Computed values

r2SCAN gives LuMn2 (Cmcm) a μ_0M_s of 0.009 T and a spin polarisation at the Fermi level of 28 %.
r2SCAN predicts that Y8C3Te2 (C2/m) has a μ_0M_s of 0.093 T and a spin polarisation at the Fermi level of -15 %.
r2SCAN+U predicts that CrAlLi4O6 (C2, no. 5) has a μ_0M_s of 0.12 T.
r2SCAN predicts that Zn5Fe (Cm, no. 8) has a μ_0M_s of 0.33 T and a spin polarisation at the Fermi level of -33 %.
r2SCAN predicts that NiMnLaSi2 (I-4m2, no. 119) has a μ_0M_s of 0.54 T and a spin polarisation at the Fermi level of 10 %.
r2SCAN gives CeY2PuSe4 (P2/m) a μ_0M_s of 0.41 T and a spin polarisation at the Fermi level of 36 %.
r2SCAN predicts that CuPt12Fe3 (P4/mmm, no. 123) has a μ_0M_s of 0.71 T and a spin polarisation at the Fermi level of -7 %.
r2SCAN predicts that ZnNiCe (P-62m, no. 189) has a μ_0M_s of 0.095 T and a spin polarisation at the Fermi level of 20 %.
r2SCAN gives EuWO4 (I41/a) a μ_0M_s of 0.96 T.
r2SCAN predicts that V5CrMn6 (Immm) has a μ_0M_s of 0.10 T and a spin polarisation at the Fermi level of 32 %.
r2SCAN predicts that In3La10As3 (P-62m, no. 189) has a μ_0M_s of 0.012 T and a spin polarisation at the Fermi level of -5 %.
r2SCAN+U predicts that PuNa3K3I8 (R-3m, no. 166) has a μ_0M_s of 0.11 T.
r2SCAN predicts that Gd2Ir2O7 (Fd-3m) has a μ_0M_s of 1.39 T and a spin polarisation at the Fermi level of -78 %.
r2SCAN gives MnHfSi (P-62m, no. 189) a μ_0M_s of 0.65 T and a spin polarisation at the Fermi level of 52 %.
r2SCAN+U predicts that Np2CaLiO8 (Cm, no. 8) has a μ_0M_s of 0.071 T.
r2SCAN+rVV10 predicts that Am2BaS4 (Pnma, no. 62) has a μ_0M_s of 0.76 T and a spin polarisation at the Fermi level of 100 %.
r2SCAN predicts that EuCu6P2 (P4/mmm) has a μ_0M_s of 0.60 T and a spin polarisation at the Fermi level of 35 %.
r2SCAN predicts that Ni9CoHf2 (P4/mmm, no. 123) has a μ_0M_s of 0.36 T and a spin polarisation at the Fermi level of -85 %.
r2SCAN predicts that GaBi2CaO6 (R3, no. 146) has a μ_0M_s of 0.085 T.
r2SCAN+U gives Mn3Ca2O8 (C2/m, no. 12) a μ_0M_s of 0.70 T.
r2SCAN predicts that MgLa2Ba (P4mm, no. 99) has a μ_0M_s of 0.061 T and a spin polarisation at the Fermi level of 3 %.
r2SCAN gives NiUS3 (Pnma) a μ_0M_s of 0.25 T and a spin polarisation at the Fermi level of 72 %.
r2SCAN+rVV10 gives KNp2I6 (P-31m) a μ_0M_s of 0.26 T and a spin polarisation at the Fermi level of 100 %.
r2SCAN predicts that Np3Se4 (I-43d, no. 220) has a μ_0M_s of 0.86 T and a spin polarisation at the Fermi level of 100 %.
r2SCAN predicts that Y2La2Ca3 (Cmmm, no. 65) has a μ_0M_s of 0.011 T and a spin polarisation at the Fermi level of -1 %.
r2SCAN+U gives Ru2CrSr6O12 (C2/m, no. 12) a μ_0M_s of 0.082 T and a spin polarisation at the Fermi level of -100 %.
r2SCAN+rVV10 gives TaCs3Cl7 (P4/mbm, no. 127) a μ_0M_s of 0.033 T.
r2SCAN gives Zn3Sr2Ba2 (R-3m, no. 166) a μ_0M_s of 0.013 T and a spin polarisation at the Fermi level of 3 %.
r2SCAN+rVV10 predicts that RbAmTe4 (P4/nbm) has a μ_0M_s of 0.34 T and a spin polarisation at the Fermi level of 64 %.
r2SCAN predicts that MgCr5Se8 (F-43m) has a μ_0M_s of 0.62 T and a spin polarisation at the Fermi level of 100 %.
r2SCAN+rVV10 gives C22H40N6NiO2 (P-1) a μ_0M_s of 0.042 T.
r2SCAN gives PtEu2H4 (I4/mmm, no. 139) a μ_0M_s of 1.73 T and a spin polarisation at the Fermi level of 82 %.